[G0W0@ωB97X-D3(BJ)//ωB97X-D3(BJ)] gaseous SbH2(NHtBu), name: (tert-butylamido)dihydridoantimony (remark: not checked against measurements): binding energy of occupied level 8 (counted from the highest, with levels of like energy grouped) = 13.2 eV, binding energy of occupied level 9 (counted from the highest, with levels of like energy grouped) = 14.1 eV, binding energy of occupied level 10 (counted from the highest, with levels of like energy grouped) = 15.2 eV, binding energy of occupied level 11 (counted from the highest, with levels of like energy grouped) = 16.0 eV, binding energy of occupied level 12 (counted from the highest, with levels of like energy grouped) = 17.9 eV, binding energy of occupied level 13 (counted from the highest, with levels of like energy grouped) = 18.7 eV